Simulation summary

A (010) slab of monoclinic lanthanum gold bromide (La4AuBr5) [#12] (film thickness 8.1 Å) was studied in r2SCAN meta-GGA, where its density of states within about 0.2 eV of the Fermi level equals 0.613 states/eV per atom. Within MS-PBEl, the (001) surface of Sr2P [Fd-3m] (12.5 Å film) is found to have a density of states within about 0.2 eV of the Fermi level of 0.436 states/eV per atom. The (101) surface of Y2Sc4Sn3O2 [I4/mmm] (4.3 Å film) was studied in HSE06 hybrid DFT, where its density of states within about 0.2 eV of the Fermi level equals 0.824 states/eV per atom. Within GGA-PBEsol, a (11-20) slab of trigonal PdNi intermetallic [#156] (film thickness 7.9 Å) is found to have a density of states within about 0.2 eV of the Fermi level of 1.663 states/eV per atom, a spin polarisation near the Fermi level of -67.73 % and a largest spin moment on one atom of 0.889 μB. A 2D form of orthorhombic GeSeTe [#25] (5-layer) was studied in r2SCAN+rVV10, where its density of states within about 0.2 eV of the Fermi level equals 0.272 states/eV per atom. Within DFT-LDA, Zr4Zn3Al [P4/mmm] is found to have a density of states within about 0.2 eV of the Fermi level of 0.697 states/eV per atom. tetragonal MgLaCu2Al intermetallic [#119] was studied in DFT-LDA, where its density of states within about 0.2 eV of the Fermi level equals 0.787 states/eV per atom. Within optB88-vdW, a (001)-oriented film of SrZn intermetallic (thickness of about 12 Å, with substitution of the outermost Zn by Cd) is found to have a density of states within about 0.2 eV of the Fermi level of 0.934 states/eV per atom.